Crystal & Space group & Case & Method & Remark & Result & observed \\
\hline
HgZnAg8Sr2 & P-6m2 & - & r²SCAN & without LO-TO splitting & highest optical phonon frequency at Γ 204 cm-1 & - \\
MoS3 & P4/ncc & - & rVV10 & - & ΔE_f -0.49 eV/atom & MoS3 (phase not stated): formation enthalpy = -61.2 kcal/mol, or -0.663 eV/atom (298 K) \\
Al5P2As3 & Cm & at 6 GPa & MACE-MPA-0 (machine-learned potential) & - & V/N 20.9 A^3/atom & - \\
In2NaCsSi2 & P4mm & - & PET-MAD-S 1.6 (machine-learned potential) & - & elastic stiffness c44 9.06 GPa; Poisson's ratio (Hill) 0.280; longitudinal wave speed c_L in a polycrystal 2.995 km s⁻¹; transverse acoustic velocity v_T in polycrystalline form 1.655 km s⁻¹; θ_D from elastic constants 175.3 K & - \\
Ag2SiS3 & Cc & -3% uniaxial strain along [010] & MS0 & - & V/N 21.1 A^3/atom & - \\
BaCaCdAg & Amm2 & - & PET-OMAD-S (machine-learned potential) & - & bulk modulus B 23 GPa & - \\
ZrTe2 & R-3m & +1% biaxial strain in the (0001) plane, other dimensions held & r2SCAN+D3(BJ) & - & D(E) averaged from about 0.2 eV below to about 0.2 eV above E_F 0.183 states/eV per atom; average electron speed at the Fermi level 3.912 10⁵ m/s; E_strain 1.787 meV atom⁻¹; mean in-plane stress σ_∥ (positive = tensile) 0.899 GPa & - \\
NaLiSe & R-3m & - & MACE-MPA-0 (machine-learned potential) & - & V/N 21.2 A^3/atom & - \\
SrMgO2 & I41/amd & - & r²SCAN & - & crystallographic density D_x 4.399 g cm⁻³; avg. NN distance r_NN 2.128 Å; cell parameter a 4.884 Å; unit-cell parameter c 9.109 Å; ⟨d⟩ from the Mg site to its 6 NNs 2.310 Å & - \\
CdMgGe2As4 & I-4 & +2% uniaxial strain along [100] & HSE06 & - & V/N 25.2 A^3/atom & - \\
CsKNaSb & P-3m1 & -3% uniaxial strain along [11-20] & HSE06 & - & V/N 41.7 A^3/atom & - \\
TaMo8 & I4/mmm & at 4.5 GPa & r²SCAN & - & V/N 15.6 A^3/atom & - \\